formula & space group & system & theory & remark & result \\
\hline
Sn4Ir & - & (100) thin film, around 13 angstroms thick, outermost tin swapped out for gallium & DFT-r2SCAN & - & electron work function 4.24 eV \\
Cd8Sr4Ca3Ba & R3m & - & DFT-PBEsol & - & bulk modulus K 19 GPa \\
PdRh4 & Immm & - & DFT-r2SCAN & - & electronic density of states near the Fermi level (within about 0.4 eV) 1.442 states/eV per atom \\
CaCu3 & R-3m & (11-20) surface, 4.1 Å film & optB88-vdW & - & E_surf 1.35 J/m^2 \\
Al5P4As & Cm & neutral Al vacancy (site 1 of 5), calculated in a cell of 50 atoms & DFT-r2SCAN & doubtful: the run may have ended in a false, metastable or unconverged electronic or spin state & average outward displacement of the defect's nearest neighbors -0.164 Å; maximum atomic displacement in the host lattice 0.411 Å \\
SnSrLi2Se4 & I-42m & - & DFT-HSE06 & - & cell length a 7.021 Å; unit-cell edge length c 8.320 Å; density 4.341 g/cm3; average nearest-neighbor distance 2.631 Å; separation of the closest pair of atoms 2.522 Å \\
Mg3Sc4Rh & P4/mmm & (110) surface, 6.9 Å film & DFT-HSE06 & doubtful & electron work function 3.43 eV \\
GaInAg2Sr & Imm2 & (010) facet, 4.5 Å slab & rMS-RPBEl & doubtful: it includes the strain energy of another functional's geometry & E_surf 0.71 J/m^2 \\
V3KSb5 & P6/mmm & - & LAK & - & electronic density of states near the Fermi level (within about 0.4 eV) 0.544 states/eV per atom \\
Y6Si2AsTe3 & P-1 & neutral Te vacancy (site 2 of 2), 36-atom cell & MS0 & - & electronic density of states near the Fermi level (within about 0.4 eV) 0.276 states/eV per atom \\
W3TaS5Se3 & Pm & substitutional Mo impurity at the W site (next to 2 S and 4 Se), sublattice concentration 1/6 & SevenNet-l3i5 (machine-learned potential) & doubtful: it includes the strain energy of another functional's geometry & substitution energy E_sub -0.35 eV \\
InNi2Np2 & P4/mbm & - & DFT-PBEsol & not the ground state & cell length a 7.020 Å; unit-cell edge length c 3.729 Å; density 12.76 g/cm3; average nearest-neighbor distance 2.723 Å; separation of the closest pair of atoms 2.673 Å \\
USb & Pm-3m & (110) surface, 13.0 Å film & DFT-r2SCAN & - & E_surf 0.64 J/m^2 \\
W2ZrO8 & C2/c & - & DFT-r2SCAN & - & W–neighbour distance averaged over the 5 closest atoms 1.896 Å \\
Al7Ag & Fm-3m & substitutional Cd impurity at the Ag site, sublattice concentration 1/4 & PET-OMat-S (machine-learned potential) & - & substitution energy E_sub 0.59 eV \\
Al2Ga3N2As3 & Cm & neutral Ga vacancy (site 3 of 3), pure-element reservoirs, 40-atom supercell & DFT-r2SCAN & - & energy of formation 2.16 eV \\
RuSrP2O8 & C2/m & - & DFT-PBEsol & - & E_f -2.19 eV/atom \\
GeSi2 & P63/mmc & substitutional Sb impurity at the Ge site, sublattice concentration 1/12 & DFT-r2SCAN & - & substitution energy E_sub 1.13 eV \\
AlGa3N3P & Pm & substitutional O impurity at the N site (site 1 of 3), sublattice concentration 1/12 & OFR2 & doubtful: it includes the strain energy of another functional's geometry & substitution energy E_sub -0.88 eV \\
titanite-type CaGe2O5 & C2/c & substitutional vanadium impurity at the Ge site (6-fold site), sublattice concentration 1/8 & r2SCAN+rVV10 & - & total spin magnetic moment of the cell 1 μB; maximum spin magnetic moment on a single atom 0.838 μB \\
CsCdBr2Cl & P4/mmm & - & LAK & - & volume 33.2 A^3/atom \\
La4MnOSe6 & P63mc & Hf substituting for La (site 1 of 2), 1 in 8 & DFT-r2SCAN & - & substitution energy E_sub 3.42 eV \\
AlGa3P2As2 & Pm & substitutional Si impurity at the P site (next to 4 Ga), sublattice concentration 1/8 & optB86b-vdW & - & calculated maximum bandgap in the neighbourhood of the Fermi energy 1.103 eV; calculated E_LUMO − E_HOMO 0.000 eV \\
CoIr2Ge4 & C2/m & (110) facet, 9.8 Å slab & HISS+SOC & - & calculated VBM–CBM gap 0.00 eV \\
ZrSnS4 & - & sheet & DFT-HSE06 & - & calculated maximum bandgap in the neighbourhood of the Fermi energy 2.195 eV; calculated E_LUMO − E_HOMO 2.195 eV \\
AlPd9Ti2 & P4/mmm & - & BEEF-vdW & - & electronic density of states near the Fermi level (within about 0.4 eV) 0.477 states/eV per atom \\
MoWTa & Fmm2 & (100) facet, 4.8 Å slab & DFT-PBEsol & - & E_surf 3.77 J/m^2 \\
Sc2La5Mg & I4mm & - & HISS & doubtful: it relaxed to a cell whose proportions differ from the given one's by over 8% & electronic density of states near the Fermi level (within about 0.4 eV) 0.931 states/eV per atom \\
WTa5 & Cmmm & (010) facet, 13.8 Å slab & DFT-PBEsol & - & electronic density of states near the Fermi level (within about 0.2 eV) 1.205 states/eV per atom \\
GaLa2Te & R-3m & (11-20) facet, 6.5 Å slab & DFT-r2SCAN & - & electronic density of states near the Fermi level (within about 0.2 eV) 0.773 states/eV per atom \\
Zn2Cu4Y & I4/mmm & (101) facet, 11.6 Å slab & HISS & - & electron work function 4.51 eV \\
Al9In2GeAs2Sb10 & Pm & dopants close together & r2SCAN+D3(BJ) & doubtful: the cell, or its vacuum, may be too small for this result & energy change ΔE on forming the pair from isolated defects -0.075 eV \\